First-principles data

According to r2SCAN, RbSrBiO₃ in P6₃ has a ρ_calc of 5.87 g/cc, an E_compound − E_competing phases of 30 meV atom⁻¹ and a crystal binding energy relative to isolated atoms of 4.18 eV atom⁻¹. At the r2SCAN+rVV10 level, Cs₂ZnSiTe₄ in I4̄2m shows a ρ_calc of 5.02 g/cc, an E_compound − E_competing phases of 13 meV atom⁻¹ and a crystal binding energy relative to isolated atoms of 3.02 eV atom⁻¹. At the r2SCAN level, DyPaN2 in R-3m shows a ρ_calc of 11.81 g/cc, an E_compound − E_competing phases of 26 meV atom⁻¹ and a D(EF) of 0.40 per eV per atom. According to r2SCAN+rVV10, half-Heusler ZrIrAs in F-43m has a ρ_calc of 10.45 g/cc, an E_compound − E_competing phases of -18 meV atom⁻¹ and a crystal binding energy relative to isolated atoms of 6.59 eV atom⁻¹. According to r2SCAN+rVV10, CsAlBr₄ (cesium aluminum bromide) in Pnma has a ρ_calc of 3.64 g/cc, an E_compound − E_competing phases of 5 meV atom⁻¹ and a crystal binding energy relative to isolated atoms of 3.37 eV atom⁻¹. According to rev-vdW-DF2, CaBiBr₂ in P3̄m1 has a ρ_calc of 4.96 g/cc and an E_compound − E_competing phases of 31 meV atom⁻¹. According to PBE, NbBeZn in Imma has a ρ_calc of 6.95 g/cc, an E_compound − E_competing phases of 39 meV atom⁻¹, a crystal binding energy relative to isolated atoms of 4.09 eV atom⁻¹ and a D(EF) of 0.37 per eV per atom. At the r2SCAN level, NbBe2 in Fd-3m shows a ρ_calc of 5.29 g/cc, an E_compound − E_competing phases of 20 meV atom⁻¹, a crystal binding energy relative to isolated atoms of 4.89 eV atom⁻¹ and a D(EF) of 0.46 per eV per atom. In experiments on it, the density is 5.279 g/cm³ (X-ray density). At the r2SCAN+rVV10 level, Ag₂F (disilver fluoride) in I4/mmm shows a ρ_calc of 9.11 g/cc, a crystal binding energy relative to isolated atoms of 3.23 eV atom⁻¹ and a D(EF) of 0.117 per eV per atom. When Ag2F (hexagonal, P-3m1) is measured, the density is 8.6 g/cm³. According to r2SCAN, TlBO₃ in R3̄c has a ρ_calc of 7.58 g/cc, an E_compound − E_competing phases of -39 meV atom⁻¹ and a crystal binding energy relative to isolated atoms of 5.06 eV atom⁻¹. At the r2SCAN level, SrHgO₂ in R3̄m shows a ρ_calc of 6.58 g/cc, an E_compound − E_competing phases of -161 meV atom⁻¹ and a crystal binding energy relative to isolated atoms of 3.84 eV atom⁻¹. According to r2SCAN, Sr₂HfZrO₆ in I4/m has a ρ_calc of 6.51 g/cc, an E_compound − E_competing phases of 8 meV atom⁻¹ and a crystal binding energy relative to isolated atoms of 6.88 eV atom⁻¹. At the r2SCAN level, SrOsSi3 in I4mm shows a ρ_calc of 6.54 g/cc, an E_compound − E_competing phases of 123 meV atom⁻¹, a crystal binding energy relative to isolated atoms of 5.15 eV atom⁻¹ and a D(EF) of 0.37 per eV per atom. At the r2SCAN level, Cu₇Al₂Sn in Amm2 shows a ρ_calc of 7.85 g/cc, an E_compound − E_competing phases of 52 meV atom⁻¹, a crystal binding energy relative to isolated atoms of 3.88 eV atom⁻¹ and a D(EF) of 0.27 per eV per atom. According to r2SCAN, rock-salt SnSb in Fm-3m has a ρ_calc of 6.92 g/cc, a crystal binding energy relative to isolated atoms of 2.88 eV atom⁻¹ and a D(EF) of 0.376 per eV per atom. Experimentally, it has a density of 6.94 g/cm³ (B1). According to r2SCAN, Cs₂PaTaO₆ in Fm3̄m has a ρ_calc of 8.27 g/cc, an E_compound − E_competing phases of 89 meV atom⁻¹ and a crystal binding energy relative to isolated atoms of 6.26 eV atom⁻¹.